DFT results

[r2SCAN on HSE06 geometries] wurtzite AlN (space group P6_3mc, hexagonal), strontium atom occupying an aluminum lattice site (SrAl), charge 0, spin 1/2, about Cs symmetry, nucleus: Al with 4 N at 1.87 to 1.90 Å, 3.19 Å from the atom with the most spin: ²⁷Al quadrupolar coupling constant = 2.13 MHz, Voronoi spin population of the atom = -0.001 electrons
[DD-PBE0 on HSE06 geometries] α-Al2O3 (space group R-3c), interstitial Co, charge +2, spin 3/2, about Ci symmetry, nucleus: Al with 6 O at 1.82 to 1.99 Å and 1 Co at 2.25 Å, 2.25 Å from the atom with the most spin, mean of 2 alike: ²⁷Al quadrupolar coupling constant = -2.09 MHz, Voronoi spin population of the atom = -0.009 electrons